According to PET-MAD-S 1.6 (machine-learned potential), the (10-11) surface of Ca4Ga2Al (R-3m) (8.7 Å film) has a surface energy of 0.85 J/m2.